compound & symmetry & system & method & remark & result \\
\hline
As_In defect in a free-standing InSe monolayer & - & - & HSE06 & such sites, shapes and spins missed their lab check & net spin polarization N_↑ − N_↓ in the 0 charge state 0.0 Bohr magnetons; d$_{NN}$(As–Se), q = 0 2.43 Å; atomic charge of As by Bader partitioning, total charge 0 0.24 e; net spin polarization N_↑ − N_↓ in the -1 charge state 1 Bohr magnetons; d$_{NN}$(As–Se), q = -1 2.42 Å; atomic charge of As by Bader partitioning, total charge -1 0.01 e \\
methylated a-SiO$_{2}$ representing SiOCH, with surface densities of 2.8 nm⁻² for Si-CH$_{3}$ and 1.4 nm⁻² for OH & - & reaction O-H* + MoO2Cl2 → O-MoO2Cl* + HCl at a full inhibitor layer of bis(dimethylamino)dimethylsilane (bound by SiMe2(NMe2)2 + H* → SiC4H12N* + C2H7N; 0.7 per nm²), surface cell area 1.45 nm² & r²SCAN+rVV10 & one patch of a glass that a learned potential made; the slab may have a lower form & Bader charge of the reacting O atom at the transition state -1.43 e; Bader charge of the reacting H atom at the transition state 0.50 e; Bader charge of the reacting Mo atom at the transition state 2.55 e; Bader charge of the reacting Cl atom at the transition state -0.52 e \\
one Rh atom on a free-standing 1H-MoSe$_{2}$ sheet with a MoSe3 vacancy complex cut from the top side, three Se neighbours of the missing Mo being absent & - & at its adsorption site for approach from above, sheet supercell of 77 atoms & r²SCAN+rVV10 & - & HOMO energy referenced to vacuum at the atom-bearing face -5.35 eV; bottom empty electronic level, measured from the vacuum level on the side where the atom sits -4.85 eV \\
Cu substituting for Co at the coincidence interface of Si-terminated CoSi2(111) with Ti(0001) & - & solute coverage 1 atom per 0.86 nm², 7:12 coincidence cell, 10.9° rotation, Ti strained -2.2% and -2.2% & PBEsol & not checked against measurements; an idealized interface, with no sites tried inside the Ti; the partner has distorted; the interface was relaxed in a higher electronic state & min E$_{seg}$ vs. substitutional solute in bulk CoSi$_{2}$ (E$_{seg}$ < 0: segregation favored) -0.12 eV \\
Rh & Fm$\bar{3}$m & single vacancy, larger 256-site supercell & PBEsol & the same calculation in r2SCAN missed its lab check on diffusion in compounds, but not in pure metals & migration energy 2.04 eV \\
amorphous In-Ga-Zn oxide (In:Ga:Zn = 3:1:1) & - & O atom (bonded to 3 In and 1 Ga; 3.92 Å from the defect) at an O vacancy (charge 0; the missing O was bonded to 3 In and 1 Ga; nearest metals In at 2.1 Å, In at 2.1 Å, Ga at 2.2 Å, In at 2.4 Å and In at 2.6 Å) & r²SCAN & not checked against measurements; a learned potential made the glass; it may ionize in a larger cell; with the core hole its sign may differ & initial-state contribution to the O 1s binding energy shift from the average over O atoms in the defect-free film 0.72 eV; ΔE$_{B}$(O 1s, initial state) with respect to the same site in the defect-free cell 0.29 eV \\
La-doped wurtzite Al$_{0.67}$Sc$_{0.33}$N with La on 8.33% of cation sites & - & (0001) film, equibiaxial strain +2%, one SQS realization, cell contents Al$_{28}$Sc$_{16}$La$_{4}$N$_{48}$ & r²SCAN & the same calculation in r2SCAN+rVV10 missed its lab check & high-frequency dielectric constant perpendicular to the c axis 5.45; out-of-plane optical dielectric constant (parallel to c) 5.61 \\
amorphous Si3N4 with 4.3 F and 4.3 NH per nm² & - & band of the Si-F stretch of F bonded to Si (mixed with the Si-N stretch of NH bonded to two Si; motion of the slab's own bonds; the higher in wavenumber of 2 such; 2 modes per cell), 1.2 nm² surface cell & PBEsol & such values missed their lab check in r2SCAN+rVV10; one small patch, and a learned potential made the glass & intensity-weighted band center in the harmonic approximation 908 cm-1 \\
amorphous 3:1:2 indium-gallium-zinc oxide & - & In atom (bonded to 5 O at 2.04 to 2.17 Å), quenched sample no. 2, free of defects & r²SCAN with semicore states & such values missed their lab check, which had only other elements; a learned potential made the glass & ¹¹⁵In NQCC (C_Q) -197 MHz \\
F-43m InAs host with carbon incorporated at 3.7% of the arsenic lattice positions (6.6×10²⁰ cm⁻³) & - & neutral dopants in a periodic supercell, lattice constants fixed at the undoped r2SCAN+rVV10 values, without SOC & HSE06 on r²SCAN geometries & this method missed its lab check & calculated Δ(E$_{C}$ − E$_{V}$) of the pristine host with the same density p of jellium-compensated holes -0.012 eV; optical bandgap increase of the undoped host with as many holes in a homogeneous neutralizing background 0.408 eV; optical effective mass of the undoped host with the same number of holes in a jellium background 0.455 mₑ; unscreened Drude plasma frequency of the pure host with equivalent jellium-compensated hole doping 1.41 eV \\
Si (Fd-3m) with Ga on 0.463% of the Si sites (2.3×10²⁰ cm⁻³) & - & periodic array of neutral dopants, at the undoped r2SCAN lattice, no spin-orbit coupling & TASK on r²SCAN geometries & the same calculation in HSE06 missed its lab check & hole optical mass from rigid-band filling of the pure host to the same carrier concentration 0.305 mₑ; ħω_p (unscreened, undoped host in the RBA, equal hole density) 1.02 eV \\
organosilicate glass (SiCOH) with CH3/Si = 1 (Si$_{22}$C$_{22}$O$_{33}$H$_{66}$ model) & - & one Xe atom, energetically preferred site in one glass model, centered 1.34 Å from the nearest atom of the unperturbed network, closest approach Xe–H at 3.19 Å, guest at rest & r²SCAN+rVV10 & the glass is a bond-switching model & Bader topological charge of Xe 0.03 e; max. glass-atom displacement 3.32 Å; host strain energy 0.14 eV \\
SrRuO$_{3}$/t-BaTiO$_{3}$ (P4mm)/SrRuO$_{3}$ (001) junction with RuO$_{2}$-terminated electrodes at zero bias (short circuit) & - & monodomain ferroelectric of 21 cation planes with BaO terminations, cubic-perovskite-type SrRuO$_{3}$ epitaxially strained to it, atomically sharp interfaces & r²SCAN+rVV10 & not checked against measurements; sensitive to spin; a band edge is near the Fermi level in r2SCAN+rVV10, so carriers may spill into the film & out-of-plane electric field in the film (negative when opposite to the polarization) -2.1 MV/cm \\
amorphous OsSi (a-OsSi) & - & structure obtained by quenching the liquid & r²SCAN on PBEsol geometries & not fully relaxed; a learned potential made the glass & density of states at the Fermi level 0.38 states/(eV atom); energy above the Pm-3m crystal 0.257 eV/atom \\
polar o-HfO$_{2}$ with 6.25% of the cations replaced by Sm and 1.56% of the O sites left vacant as compensation & - & σ = 0, single SQS configuration, Hf$_{30}$Sm$_{2}$O$_{63}$ & LDA & not checked against measurements & unit-cell dimension a 5.203 Å; lattice constant b 4.998 Å; unit-cell edge c 5.032 Å \\
Al$_{7}$BN$_{8}$ & Cm & molybdenum on the boron site, ordered phase of the alloy & DD-RSH-CAM & - & minimum Mo–N interatomic distance in charge state 0 2.09 Å; displacement of Mo from the lattice site in charge state 0 0.27 Å; minimum Mo–N interatomic distance in charge state -1 2.15 Å; displacement of Mo from the lattice site in charge state -1 0.26 Å; minimum Mo–N interatomic distance in charge state -3 2.15 Å; displacement of Mo from the lattice site in charge state -3 0.24 Å \\
gas-phase reaction HF + SiH(NH2)3 → H2 + SiF(NH2)3 & - & second reactant: a molecular model of a hydride on nitride; surface modeled: silicon nitride & ωB97X-D3(BJ) & - & entropy change of the reaction at 298 K and 1 bar -23.4 J/(mol K); zero-point energy correction to the reaction enthalpy -12.2 kJ/mol \\
AsHF$_{2}$⁻(g) → AsF$_{2}$⁻(g) + H(g) & - & - & ωB97M-V//ωB97X-D3(BJ) & not checked against measurements & dissociation energy at 0 K 2.47 eV \\
Si(111) with one H on each top Si atom & - & etch step (*Si)3SiH + MeOH(g) → (*Si)3Si(OCH3) + H2(g) (MeOH replacing H), 1.15 nm² supercell & HSE06-D3(BJ)//r²SCAN+rVV10 & r2SCAN+rVV10 missed its lab check on barriers & E$_{a}$ from the adsorbed state 1.53 eV; apparent activation barrier relative to the separated reactants 1.34 eV; reverse barrier from the adsorbed products 2.00 eV; largest cumulative energy rise from any state to a later one on the reaction and desorption pathway 1.53 eV \\
WC (tungsten carbide) & P$\bar{6}$m2 & vacancy-mediated migration of nickel, substitutional on the C site, paired with V_C & PBEsol on r²SCAN geometries & not checked against measurements; activation energies built on it missed their lab check & E$_{m}$ in the (001) plane 2.31 eV; E$_{m}$ (3D), upper bound 4.73 eV; maximum saddle-point energy of the dopant-moving jumps, with the lowest dopant–vacancy pair as zero 0.10 eV \\
rutile TiO2 with 2 Y for Ti and 1 O vacancy in 8 formula units & - & lowest arrangement found, (001) film at +2% biaxial strain, space group Imm2 & PBEsol & not checked against measurements & ΔE$_{strain}$ relative to the unstrained structure 19.3 meV per formula unit; mean in-plane stress (positive for tension) 4.3 GPa \\
the reaction HCOOH* → CHOH* + O* on Ir(111) precovered with 11.6 F per nm² & - & 1.03 nm² cell & r²SCAN+rVV10//rev-vdW-DF2 & the same calculation in rev-vdW-DF2 missed its lab check on clean surfaces' barriers; any barrier to entering the layer is left out & E$_{a}$,app (from the gas-phase reactant) -0.16 eV \\
SrAg$_{4}$Sb$_{2}$ (strontium silver antimonide) & R$\bar{3}$m & structure optimized with r2SCAN & PBEsol + Boltzmann transport with a constant mean free path & the same calculation in r2SCAN missed its lab check; the mean Hall coefficient's sign depends on the scattering that is assumed & ordinary R$_{H}$ at 295 K (H ∥ a, low-field limit, negative if electron-like) -25.3 ×10⁻¹⁰ m³/C; low-field ordinary Hall coefficient R$_{H}$ at 295 K for B ∥ c 16.7 ×10⁻¹⁰ m³/C; direction-averaged ordinary low-field Hall coefficient R$_{H}$ at 295 K (negative for electrons) -11.3 ×10⁻¹⁰ m³/C \\
hydroxylated wurtzite ZnO(0001), with 5.6 bridging OH per nm² & - & reaction O-H* + O-GaEt2* → (O)2GaEt* + C2H6 (later ligand exchange; following O-H* + GaEt3 → O-GaEt2* + C2H6; the grafted Ga is bonded to one O and one OH of the surface), 1.08 nm² cell & rev-vdW-DF2//r²SCAN+rVV10 & not checked against measurements; may be largely strain; the polar slab has an unscreened field & net reaction energy to the desorbed, separated products 0.70 eV; reaction energy ΔE before by-product desorption, products adsorbed 0.43 eV; desorption energy of the gaseous product 0.27 eV \\